hybrid DFT (HSE06) run on SnO₂ (tin dioxide) [P3₂21] finished: calculated energy band gap = 3.41 eV [observed: SnO2 (phase not stated): band gap 3.6 eV (bulk, approximate)]
PBE+D3 run on As₂Te₃ (arsenic telluride), two-dimensional crystal, strained +1.6% along both in-plane axes finished: elastic strain energy = 3.112 meV per atom, mean in-plane 2D stress (positive = tensile) = 0.735 N/m
DFT (r2SCAN) run on KBiHf₂O₆ [Amm2] finished: calculated minimum direct band gap = 4.429 eV
PET-OMAD-S (machine-learned potential) run on NbSnC₂ [P-3m1] finished: formation energy per atom = 0.47 eV atom⁻¹